Calculated properties

formula & functional & remark & thermodynamic threshold energy at 0 K [eV] \\
\hline
gas-phase ion-pair formation e⁻ + SnH(NMe2) → SnH⁻ + NMe2⁺ (rearranged) + e⁻ & r²SCAN-D4//ωB97X-D3(BJ) & not checked against measurements & 7.23 \\
gas-phase dissociative ionization e⁻ + GeCl3(SMe) → GeCl3 + SMe⁺ (rearranged) + 2 e⁻ & PBE0-D3(BJ)//ωB97X-D3(BJ) & not checked against measurements & 10.98 \\